DFT results

Task: estimate the EAM (force field) result for PtCu2 (space group P-3m1).
Answer: volume 12.4 Å³ per atom